Al1 Mg2 Ti1 (P4/mmm, no. 123) by r2SCAN → density of states within about 0.2 eV of the Fermi level 0.542 states/eV per atom, mean Fermi velocity 3.998 10⁵ m/s, shear modulus (Hill average) 48.66 GPa, Young's modulus (Hill average) 119.9 GPa, elastic constant C11 107.6 GPa, elastic constant C12 73.69 GPa
Heusler YPd2Sb by rSCAN → density of states within about 0.2 eV of the Fermi level 0.262 states/eV per atom, mean Fermi velocity 5.880 10⁵ m/s
hematite (diiron trioxide), at 10 GPa by HLE17 (remark: doubtful: the result may owe much to the strain of another method's geometry) → density of states within about 0.2 eV of the Fermi level 0.647 states/eV per atom, spin polarisation near the Fermi level 4.91 %, largest spin moment on one atom 3.967 μB; vs experiment: Fe2O3 (α, corundum, R-3c) at ambient pressure: ordered moment 5 μB (for Fe)
Cd5Cu (Cmmm), at 4 GPa by PBEsol → density of states within about 0.2 eV of the Fermi level 0.334 states/eV per atom
Cu1 Mg1 Mn1 Pt1 (F-43m, no. 216) by r2SCAN (remark: not the ground state) → density of states within about 0.2 eV of the Fermi level 0.406 states/eV per atom, mean Fermi velocity 7.990 10⁵ m/s, spin polarisation near the Fermi level -24.62 %, shear modulus (Hill average) 36.33 GPa, Young's modulus (Hill average) 98.95 GPa, elastic constant C11 131.2 GPa
manganese aluminum (MnAl) (Pm-3m, no. 221), +1.6% biaxial strain in the (001) plane by MS1 → density of states within about 0.2 eV of the Fermi level 0.611 states/eV per atom, mean Fermi velocity 4.204 10⁵ m/s, spin polarisation near the Fermi level -5.17 %, largest spin moment on one atom 2.615 μB, energy relative to the unstrained cell 14.83 meV/atom, mean in-plane stress, positive in tension -4.695 GPa; vs experiment: unstrained MnAl (τ, P4/mmm): ordered moment 1.94 μB (for Mn)
Co1 Fe1 Ni1 Pt1 (P4mm, no. 99) by WC → density of states within about 0.2 eV of the Fermi level 1.013 states/eV per atom, mean Fermi velocity 2.347 10⁵ m/s, spin polarisation near the Fermi level -69.86 %, largest spin moment on one atom 3.010 μB
D022 VAl3 (I4/mmm) by HSEsol → density of states within about 0.2 eV of the Fermi level 0.090 states/eV per atom
Cd1 N1 Rh1 Sr2 (P4/mmm, no. 123), on the lattice of Sr2RhZnN by MS0 → density of states within about 0.2 eV of the Fermi level 0.358 states/eV per atom
Cu2Te3 (R-3m) by HSE06+D3(BJ) → density of states within about 0.2 eV of the Fermi level 0.481 states/eV per atom
Fe3 Ho1 Zn2 (P6/mmm, no. 191) by HSE06 → density of states within about 0.2 eV of the Fermi level 0.437 states/eV per atom, spin polarisation near the Fermi level -32.08 %, largest spin moment on one atom 3.722 μB
Hg2 S3 Sn2 Te1 (P4mm, no. 99) by LDA → density of states within about 0.2 eV of the Fermi level 0.352 states/eV per atom